Within DFT-PBEsol, the band of the umbrella of CH3 bonded to C (mixed with the wag of CH2 bonded to C and N; 3 modes per cell) at the reacting site after the step O-H* + Hf(NEtMe)4 → O-Hf(NEtMe)3* + HNEtMe on OH/H-terminated Si(100)-(2×1) (one of each per dimer, all OH on the same side of the dimer row) (1.2 nm² surface cell) (remark: not checked against measurements; the product may have lower forms; rough, from few k-points) is found to have a per-cell infrared absorption intensity summed over x and y in the surface plane of 89 km/mol.

The band of the antisymmetric C-H stretch of CH2 bonded to C and N (2 modes per cell) at the reacting site after the step O-H* + Hf(NEtMe)4 → O-Hf(NEtMe)3* + HNEtMe on amorphous SiO2 with 4.1 OH per nm² (1.5 nm² cell) was studied in rev-vdW-DF2 (remark: not checked against measurements; one small patch, and a learned potential made the glass; the product may have lower forms), where its IR intensity per cell with the field normal to the surface equals 34 km/mol.